{"formula": "ordered Ga0.875Al0.125As", "sg": "F-43m", "case": "Hf atom occupying a Ga lattice site (Hf_Ga), site 24g of an ordered alloy, 4 As neighbours, ⟨d⟩ = 2.46 Å", "xc": "DD-RSH-CAM", "remark": "this method missed its lab check", "q_max (stable charge states) [e]": 1, "q_min (lowest stable charge state) [e]": 0.00}
{"formula": "ordered AlSb0.125As0.875", "sg": "F-43m", "case": "P atom occupying an Al lattice site (P_Al), site 16e of an ordered alloy, neighbours 3×As and 1×Sb, ⟨d⟩ = 2.49 Å", "xc": "r2SCAN with HSE06 band edges", "q_max (stable charge states) [e]": 2, "q_min (lowest stable charge state) [e]": 0.00}
{"formula": "ordered Mg0.5Zn0.5Se", "sg": "P-4m2", "case": "Ag interstitial defect (Ag_i), alloy with an ordered atomic arrangement", "xc": "DD-RSH-CAM", "remark": "a lower state may be missing; this method missed its lab check", "q_max (stable charge states) [e]": 1, "q_min (lowest stable charge state) [e]": -1}
{"formula": "HfZrO4", "sg": "P-1", "case": "Si on Hf's site, an ordered alloy", "xc": "r2SCAN with HSE06 band edges", "remark": "the carriers may be the host's own; a charge may not be stable; a further charge may be stable", "q_max (stable charge states) [e]": 3}